Simulation summary

Sc3 Te4(001) (C2/m), 12.6 Å film by r²SCAN+D3(BJ)-ATM (remark: doubtful: it includes the strain energy of another functional's geometry) -> specific surface energy 1.1 J/m^2
Bi2 C1 Sc2 Ti2, slab cut parallel to the (001) plane, about 15 Å thick (on the ordered crystal's own axes), with Hf for the outermost Sc by BLYP -> computed electronic band gap 0.0 eV
Ag1 In1 Ti1 Zn1 (P4mm), cadmium incorporated on the indium sublattice, 1 in 8 by HSE06 hybrid DFT -> energy of substitution 0.2 eV
N3 Sr2 V1 (C2/c), titanium incorporated on the vanadium sublattice, 1 in 4 by HSE06 hybrid DFT (remark: doubtful: it includes the strain energy of another functional's geometry) -> energy of substitution 1.5 eV